Simulation summary

tetragonal Al2PAs (space group No. 115) by PBEsol -> lattice parameter a 3.944 angstrom, unit-cell parameter c 11.14 angstrom, volumetric mass density 3.064 g/cc, mean nearest-neighbour distance 2.407 angstrom
monoclinic CaZrO3 (calcium zirconium trioxide) (space group No. 8), -2.4% biaxial strain in the (010) plane by PBE (remark: doubtful) -> hole effective mass (harmonic mean over directions) 3.952 m_0
HfNb3O8 (space group Immm), -1% biaxial strain in the (001) plane by PBE -> lattice parameter a 6.060 angstrom, length of lattice vector b 6.796 angstrom, unit-cell parameter c 6.999 angstrom, volumetric mass density 6.743 g/cc, mean nearest-neighbour distance 2.035 angstrom, minimum first-shell distance around O 2.014 angstrom
cubic Ti4Co7Ge6 (space group No. 229), +2% uniaxial strain along [111] by RPBE -> elastic strain energy 3.837 meV atom⁻¹, uniaxial stress (tension positive) 4.819 GPa